First-principles data

Crystal & Space group & Method & Result \\
\hline
Ca2La2Rh3 & R-3m & r2SCAN & (ρλ)_max (worst transport axis) 58.0 ×10⁻¹⁶ Ω m² \\
Ca3Pd2Sn7 & Cmmm, No. 65 & r2SCAN & (ρλ)_max (worst transport axis) 36.4 ×10⁻¹⁶ Ω m² \\
Zr10Ga6N & P-31m & r2SCAN & (ρλ)_max (worst transport axis) 31.2 ×10⁻¹⁶ Ω m² \\
PdPt6Sn & P4/mmm & r2SCAN & (ρλ)_max (worst transport axis) 8.06 ×10⁻¹⁶ Ω m² \\
Ca2Ag2Zn3 & C2/m, No. 12 & r2SCAN & (ρλ)_max (worst transport axis) 19.3 ×10⁻¹⁶ Ω m² \\
La2Cu3SnGe4 & P-4m2 & r2SCAN & (ρλ)_max (worst transport axis) 115 ×10⁻¹⁶ Ω m² \\
ScGe2 & Cmcm, No. 63 & r2SCAN & (ρλ)_max (worst transport axis) 20.0 ×10⁻¹⁶ Ω m² \\
YMgRh & Pnma, No. 62 & r2SCAN & (ρλ)_max (worst transport axis) 21.8 ×10⁻¹⁶ Ω m² \\
Ti4Pd5Ag & P4/mmm, No. 123 & r2SCAN & (ρλ)_max (worst transport axis) 15.2 ×10⁻¹⁶ Ω m² \\
Nb2VW & P4/mmm, No. 123 & r2SCAN & (ρλ)_max (worst transport axis) 12.6 ×10⁻¹⁶ Ω m² \\
Hf4RhIn & P4/mmm, No. 123 & r2SCAN & (ρλ)_max (worst transport axis) 45.0 ×10⁻¹⁶ Ω m² \\
Ba3La4Te8 & C2/m & r²SCAN+rVV10 & (ρλ)_max (worst transport axis) 47.4 ×10⁻¹⁶ Ω m² \\
BaSr5Ca6 & Immm, No. 71 & r2SCAN & (ρλ)_max (worst transport axis) 30.9 ×10⁻¹⁶ Ω m²; current spin polarization -5 % \\
Ba4Sn5Ge2 & P2/m, No. 10 & r2SCAN & (ρλ)_max (worst transport axis) 36.8 ×10⁻¹⁶ Ω m² \\
Mg2CuIn2 & Ibam, No. 72 & r2SCAN & (ρλ)_max (worst transport axis) 15.5 ×10⁻¹⁶ Ω m² \\
ScMnC2 & P63/mmc, No. 194 & r2SCAN & (ρλ)_max (worst transport axis) 34.6 ×10⁻¹⁶ Ω m² \\